Computed values

Within r²SCAN+U, BiCrGeO6 (P42nm) (at 600 K) is found to have a 50% thermal conductivity accumulation frequency of 73 cm⁻¹ and a 90% thermal conductivity accumulation frequency of 173 cm⁻¹.

Ba4CoNbO8 (Cmmm) (at 300 K) was studied in r²SCAN+U, where its 50% thermal conductivity accumulation frequency equals 50 cm⁻¹ and its 90% thermal conductivity accumulation frequency equals 181 cm⁻¹.

rhombohedral Ba$_6$N$_2$Te$_3$ (R-3c) (temperature: 300 K) was studied in r²SCAN+rVV10, where its 50% thermal conductivity accumulation frequency equals 30 cm⁻¹ and its 90% thermal conductivity accumulation frequency equals 238 cm⁻¹.

Within r2SCAN, orthorhombic Nb$_5$B$_6$ (Cmmm) (temperature: 300 K) is found to have a 50% thermal conductivity accumulation frequency of 163 cm⁻¹ and a 90% thermal conductivity accumulation frequency of 211 cm⁻¹.

Within r²SCAN+U, spinel In$_2$MnO$_4$ (temperature: 600 K) is found to have a 50% thermal conductivity accumulation frequency of 50 cm⁻¹ and a 90% thermal conductivity accumulation frequency of 132 cm⁻¹.

tetragonal Mn$_2$SrAs$_2$ (I4/mmm) (temperature: 600 K) was studied in r2SCAN, where its 50% thermal conductivity accumulation frequency equals 56 cm⁻¹ and its 90% thermal conductivity accumulation frequency equals 186 cm⁻¹.

Within r2SCAN, cubic Be$_3$Zn$_4$Si$_3$O$_{12}$S (P-43n) (temperature: 300 K) is found to have a 50% thermal conductivity accumulation frequency of 57 cm⁻¹ and a 90% thermal conductivity accumulation frequency of 104 cm⁻¹.

Within r2SCAN, double perovskite Ba$_2$NaIO$_6$ (temperature: 300 K) is found to have a 50% thermal conductivity accumulation frequency of 68 cm⁻¹ and a 90% thermal conductivity accumulation frequency of 147 cm⁻¹.

epsilon-Fe$_3$Ge (temperature: 600 K) was studied in r2SCAN, where its 50% thermal conductivity accumulation frequency equals 103 cm⁻¹ and its 90% thermal conductivity accumulation frequency equals 198 cm⁻¹.

Within r2SCAN, tetragonal Ca$_2$SrSbN (P4/mmm) (temperature: 600 K) is found to have a 50% thermal conductivity accumulation frequency of 74 cm⁻¹ and a 90% thermal conductivity accumulation frequency of 292 cm⁻¹.

tetragonal TiGeO$_4$ (I-4m2) (temperature: 600 K) was studied in r2SCAN, where its 50% thermal conductivity accumulation frequency equals 104 cm⁻¹ and its 90% thermal conductivity accumulation frequency equals 322 cm⁻¹.

MgGaAlO4 (P4122) (at 300 K) was studied in r2SCAN, where its 50% thermal conductivity accumulation frequency equals 78 cm⁻¹ and its 90% thermal conductivity accumulation frequency equals 149 cm⁻¹.

Within r2SCAN, rhombohedral YGd$_3$O$_6$ (R-3) (temperature: 600 K) is found to have a 50% thermal conductivity accumulation frequency of 51 cm⁻¹ and a 90% thermal conductivity accumulation frequency of 114 cm⁻¹.

W (Pm-3n) (at 600 K) was studied in r2SCAN, where its 50% thermal conductivity accumulation frequency equals 110 cm⁻¹ and its 90% thermal conductivity accumulation frequency equals 173 cm⁻¹.

rhombohedral Al$_2$CaSb$_2$O$_7$ (R32) (temperature: 600 K) was studied in r2SCAN, where its 50% thermal conductivity accumulation frequency equals 49 cm⁻¹ and its 90% thermal conductivity accumulation frequency equals 154 cm⁻¹.

BaPdRhO6 (P312) (at 600 K) was studied in r2SCAN, where its 50% thermal conductivity accumulation frequency equals 72 cm⁻¹ and its 90% thermal conductivity accumulation frequency equals 260 cm⁻¹.